Calculated properties

Q: What does PET-MAD-S 1.6 (machine-learned potential) give for a neutral vacant Mo site (Vac_Mo) (site 5 of 8) in WMo₉Ge₄Si₂ (space group P1, #1) (32-atom simulation cell, with respect to the elemental phases)?
A: The ΔEf is 1.5 eV.

Task: estimate the GAM result for a neutral Sb-on-Ti antisite defect (Sb_Ti) (next to 4 Sb and 8 Ti) in titanium indium antimonide (Ti₅In₂Sb) (space group I4/mmm, #139) (32-atom simulation cell, with respect to the elemental phases) (remark: doubtful: it includes the strain energy of another functional's geometry).
Answer: ΔEf 0.5 eV

Task: estimate the PBEsol result for a neutral Ba vacancy in Ba2ZnGa4Ge3 (space group P-4m2) (30-atom cell, from the pure elements) (remark: doubtful).
Answer: ΔEf 3.1 eV

Task: estimate the BLYP result for a neutral vacant Se site (Vac_Se) in KBiSSe (space group R3m, #160) (28-atom simulation cell, with respect to the elemental phases) (remark: doubtful: it includes the strain energy of another functional's geometry).
Answer: ΔEf 2.2 eV

Q: What does HSE06 give for a neutral Hf-on-Nb antisite in HfNbRh6 (space group P4/mmm) (32-atom cell, from the pure elements) (remark: doubtful: it includes the strain energy of another functional's geometry)?
A: The ΔEf is -0.8 eV.

Task: estimate the optPBE-vdW result for a neutral Ga-on-S antisite defect (Ga_S) in barium copper gallium sulfide (BaCu₂GaS₄) (space group I4̄2m, #121) (32-atom simulation cell, with respect to the elemental phases) (remark: doubtful: it includes the strain energy of another functional's geometry).
Answer: ΔEf 1.8 eV

Task: estimate the HSE06 result for a neutral Ga-on-La antisite defect (Ga_La) (6-fold site) in La₅Ga₂Sn intermetallic (space group I4/mcm, #140) (32-atom simulation cell, with respect to the elemental phases) (remark: doubtful: it includes the strain energy of another functional's geometry).
Answer: ΔEf 0.1 eV

Q: What does r²SCAN give for a neutral vacant Y site (Vac_Y) (site 1 of 2) in yttrium scandium nitride (YScN₂) (space group Pmmm, #47) (24-atom simulation cell, with respect to the elemental phases)?
A: The ΔEf is 9.5 eV.